Computed values

Task: estimate the r²SCAN+rVV10 result for the band of the umbrella of CH3 bonded to Si (2 modes per cell) at the reacting site after the step O-H* + SiMe3(OMe) → O-SiMe2(OMe)* + CH4 on amorphous SiO2 with 4.1 OH per nm² (1.5 nm² cell) (remark: such values missed their lab check in r2SCAN+rVV10; one small patch, and a learned potential made the glass; the product may have lower forms).
Answer: harmonic wavenumber of the lowest mode in the band 1277 cm-1 and maximum harmonic wavenumber among the band's modes 1285 cm-1